Task: estimate the r2SCAN+U and HSE06 result for h-MnInO3 [P6_3cm, No. 185].
Answer: static dielectric constant ε0 16

Task: estimate the r2SCAN and r2SCAN+rVV10 result for BaAg2HfSe4 [I222].
Answer: static dielectric constant ε0 13

Task: estimate the r2SCAN result for NaErSe2 [R-3m, No. 166].
Answer: static dielectric constant ε0 13

Q: What does r2SCAN+U and HSE06 give for MnScInF6 [P312, No. 149]?
A: The static dielectric constant ε0 is 14.